Calculated properties

crystal  space group  functional  result
orthorhombic intermetallic TiVFe  Amm2, No. 38  r2SCAN  Fe–Fe nearest-neighbor distance 2.36 angstrom; V–Fe nearest-neighbor distance 2.36 angstrom; Ti–Fe nearest-neighbor distance 2.80 angstrom; Ti–V nearest-neighbor distance 2.82 angstrom
orthorhombic KNaPo  Pnma, No. 62  r²SCAN+rVV10  hole effective mass along the a axis 0.63 m₀; hole effective mass along the c axis 1.9 m₀; effective mass of holes in the b direction 3.0 m₀
monoclinic C₇H₆N₄O₂  P2₁/c, No. 14  r²SCAN+rVV10  me* 1.80 m₀
KPHSe3  C2/m  r²SCAN+rVV10  E_hull 13 meV per atom; cohesive energy per atom 3.00 eV atom⁻¹; mass density 3.42 g/cc